Calculations on the gas-phase reaction Sn(iPr)(NMe2)3 + NH3 → Sn(iPr)(NH2)(NMe2)2 + HNMe2 with PBE0-D3(BJ) (remark: not checked against measurements; the barrier from the reactants' complex may be much higher) yield a ΔH‡ (298 K), one step, relative to separated reactants of 37.1 kJ/mol and an entropic term ΔS‡ of the one-step barrier at 298 K and 1 bar, measured from separated reactants of -164 J/(mol K).
With ωB97M-V//ωB97X-D3(BJ), we obtain for the gas-phase silylation Al(C2H5)3 + SiH4 → Al(C2H5)2(SiH3) + C2H6 (remark: not checked against measurements) an enthalpy of activation at 298 K (singlet pathway, from separated reactants) of 122.1 kJ/mol.